First-principles data

β-Si3N4(0001) with 6.0 NH2/nm² and 6.0 NH/nm², band of the rock of NH2 bonded to two Si (one mode per cell) at the reacting site after the step N-H* + MoCl5 → N-MoCl4* + HCl, 1.5 nm² cell / GGA-PBEsol (remark: not checked against measurements; the product may have lower forms; less sure, as it couples to atoms that were held) / surface-normal component of the infrared intensity per cell: 2.2 km/mol
Σ5 (210)[001] symmetric tilt grain boundary of Cu3Au-type Al3Sc with substitutional Mo on Sc sites, 0.89 solute atoms per nm² / LAK + Landauer transport (remark: the same calculation in r2SCAN missed its lab check on pure metals' clean boundaries; may not be converged) / impurity-induced excess boundary resistance (resistance × area): 0.11 fΩ m² / resistance-area product: 1.67 fΩ m² / average reflection probability R: 49.0 % / specific Landauer conductance (per unit area): 0.2930 ×10¹⁵ S/m²
the gas-phase dissociative ionization e⁻ + Ir(MeCp)(C2H4) → Ir(MeCp) + C2H4⁺ + 2 e⁻ / r2SCAN-D4//ωB97X-D3(BJ) (remark: not checked against measurements) / thermochemical threshold at 0 K: 13.24 eV
antipolar orthorhombic (Pbca) ZrO2 with Sn on 6.25% of the cation sites and uncompensated vacancies on 3.12% of the O sites, stress-free, one quasi-random Zr30Sn2O62 cell / r2SCAN+rVV10 / average Bader charge per Sn atom: 1.46 e / average Bader charge per Zr atom: 2.68 e / average Bader charge per O atom: -1.34 e
the aqueous cleavage of the Si-Si bond of SiH2(OH)-SiH2BH3⁻ (a cluster model of boron-doped silicon) by OH⁻, 3 further explicit waters, etchant at 1 mol/L, associative path / ωB97M-V/C-PCM//B3LYP-D4 (remark: this method missed its lab check; continuum solvation is poor at so high a charge) / free energy of the pre-reaction complex with respect to the isolated reactants at 25 °C: 1.6 kJ mol⁻¹ / ΔG at 25 °C from the separated reactants to the first transition state (Si–O bond formation with hydrogen transfer): 51.0 kJ mol⁻¹ / free-energy difference at 25 °C (first intermediate, an adduct, minus separated reactants): 36.5 kJ mol⁻¹ / ΔG_TS2 (Si-Si breaking, T = 25 °C, relative to the free reactants): 91.3 kJ mol⁻¹ / ΔG(IM2) relative to isolated reactants (bond cleaved, new group on central atom, T = 25 °C): 63.0 kJ mol⁻¹ / Gibbs free energy of TS3 (H transfer) relative to the separated reactants at 25 °C: 65.7 kJ mol⁻¹
gas-phase ion-pair formation e⁻ + BH2(NMe2) → BH2⁺ + NMe2⁻ + e⁻ / CCSD(T)//ωB97X-D3(BJ) (remark: not checked against measurements) / thermochemical threshold at 0 K: 13.38 eV
hexagonal SnTaS2 (P63/mmc, No. 194), r2SCAN structure / r2SCAN with spin–orbit coupling + Boltzmann transport with a constant mean free path (remark: the same calculation in r2SCAN missed its lab check; may not be converged; so anisotropic that a polycrystal's value can lie far from the mean) / ordinary RH at 295 K (H ∥ a, low-field limit, negative if electron-like): 5.86 ×10⁻¹⁰ m³/C / ordinary Hall resistivity per unit field ρH/B at 295 K for weak B along c (negative for electron-like conduction): 4.49 ×10⁻¹⁰ m³/C / orientation-averaged normal Hall coefficient at 295 K (low field, negative for n-type conduction): 5.40 ×10⁻¹⁰ m³/C
substitution of H2O in [CoF(H2O)5]²⁺ by F⁻ to give [CoF2(H2O)4]⁺ in water / r2SCAN-D4/SMD//B3LYP-D4 with no outer waters (remark: the same calculation in ωB97M-V/SMD missed its lab check; the method's mean absolute error on like measurements is 8.8 log units) / log10 of the stability constant at 25 °C: 20.0
interstitial C at the asymmetric 70° grain boundary (10 -6 -4 1)/(8 -6 -2 -9) in hcp Ru, site ranked 59 of 94 from the most stable by a learned potential, 0.99 solute atoms per nm² / GGA-PBEsol (remark: not checked against measurements) / solute segregation energy with respect to the most stable solute site in bulk Ru (negative for attraction): -0.05 eV
SiMe3(NEt2) adsorbed on hydroxylated monoclinic ZrO2(-111), with 4.5 bridging OH per nm², coverage 0.75 per nm², intact / HSE06-D3//r2SCAN+rVV10 (remark: not checked against measurements) / adsorption energy, negative when adsorption is favourable: -1.10 eV
amorphous In-Zn oxide (In:Zn = 1:1), Zn atom (bonded to 4 O; 3.08 Å from the defect) at an O vacancy holding one H (charge -1; as H on metal; the missing O was bonded to 2 In and 1 Zn; nearest metals In at 1.9 Å, Zn at 2.1 Å, In at 2.2 Å, In at 3.2 Å and Zn at 3.6 Å) / HSE06 on r2SCAN geometries (remark: such values missed their lab check; a learned potential made the glass; the structure isn't a minimum in HSE06; it may ionize in a larger cell; metals trap two of the electrons, and in HSE06 such forms are almost never as stable as charge +1) / C_Q(⁶⁷Zn): 17.3 MHz
ScNi2Si2 (I4/mmm) / LAK (remark: not checked against measurements) / ballistic conductance per unit area across the (001) plane: 0.974 ×10¹⁵ S/m² / ballistic conductance per unit area across the (100) plane: 0.736 ×10¹⁵ S/m² / ballistic conductance per unit area across the (110) plane: 0.691 ×10¹⁵ S/m² / ballistic conductance per unit area across the (101) plane: 0.781 ×10¹⁵ S/m² / ballistic conductance per unit area across the (111) plane: 0.721 ×10¹⁵ S/m² / direction-averaged specific Sharvin conductance: 0.822 ×10¹⁵ S/m²